First-principles data

Within DFT-PBEsol, B2 CoSi (+0.5% uniaxial strain parallel to [001]) is found to have a lowest optical phonon at the zone centre (negative if imaginary) of 282.3 cm⁻¹.
Within DFT (r2SCAN), CuIr2Hf3 (No. 123) is found to have a lowest optical phonon at the zone centre (negative if imaginary) of 65.67 cm⁻¹.
GaHg2AgTe4 (No. 121) was studied in DFT (r2SCAN), where its lowest optical phonon at the zone centre (negative if imaginary) equals 22.09 cm⁻¹.
Within DFT-PBEsol, Cu2SiS3 (No. 36) ((001) in-plane biaxial strain of -3%) is found to have a lowest optical phonon at the zone centre (negative if imaginary) of 71.33 cm⁻¹.
Within DFT (r2SCAN), Mo4Ta (No. 166) is found to have a lowest optical phonon at the zone centre (negative if imaginary) of 179.7 cm⁻¹.
Within DFT-PBEsol, Al4GaP5 (No. 82) ((110) in-plane biaxial strain of +1%) is found to have a lowest optical phonon at the zone centre (negative if imaginary) of 131.3 cm⁻¹, a mean electronic relative permittivity of 8.768 and a long-wavelength refractive index (mean over directions) of 2.961.
Within DFT (LDA), cubic CaSiO3 perovskite (No. 221) ((110) in-plane biaxial strain of +4.5%) is found to have a lowest optical phonon at the zone centre (negative if imaginary) of 128.9 cm⁻¹, a mean electronic relative permittivity of 3.877 and a long-wavelength refractive index (mean over directions) of 1.969. In experiments on unstrained CaSiO3 (wollastonite, P-1), the refractive index is 1.632 (at 589 nm, single listed value).
RbKZn2P2 (P-3m1) was studied in optB86b-vdW, where its lowest optical phonon at the zone centre (negative if imaginary) equals 58.92 cm⁻¹.